{"compound": "In1 Zr2", "space_group": "P6₃/mmc", "system": "V_{In}[0] center, simulation box of 36 atoms", "method": "r2SCAN meta-GGA", "DOS near E_F (about ±0.4 eV) [states/eV per atom]": 1.030}
{"compound": "Hf5 N6 Ti1", "space_group": "P2/m", "system": "O_{N} center (site 4 of 4), 1 in every 12 substituted", "method": "r2SCAN meta-GGA", "DOS near E_F (about ±0.4 eV) [states/eV per atom]": 0.328}
{"compound": "LaNiSiN", "space_group": "P4/nmm", "system": "neutral Ni vacancy, 32-atom cell", "method": "vdW-DF2", "DOS near E_F (about ±0.4 eV) [states/eV per atom]": 0.437}
{"compound": "Zr2Si", "space_group": "P31m", "system": "Sn substituting for Si (site 1 of 2), 1 in 9", "method": "BLYP", "DOS near E_F (about ±0.4 eV) [states/eV per atom]": 0.847}
{"compound": "Cr1 Mn1 V4", "space_group": "P4/mmm", "system": "Cr_{V}[0] center (next to 4 Cr, 1 Mn and 9 V), simulation box of 24 atoms", "method": "r2SCAN meta-GGA", "DOS near E_F (about ±0.4 eV) [states/eV per atom]": 0.808}
{"compound": "Cu1 Ir1 Zn6", "space_group": "Pmm2", "system": "Au_{Cu} center, 1 in every 4 substituted", "method": "DFT (PBEsol)", "DOS near E_F (about ±0.4 eV) [states/eV per atom]": 0.292}
{"compound": "Ag6 Ba1 In6", "space_group": "C2/m", "method": "SOGGA", "DOS near E_F (about ±0.4 eV) [states/eV per atom]": 0.326}
{"compound": "B2 IrAl", "system": "Pt_{Ir} center, 1 in every 16 substituted", "method": "r2SCAN meta-GGA", "DOS near E_F (about ±0.4 eV) [states/eV per atom]": 0.387}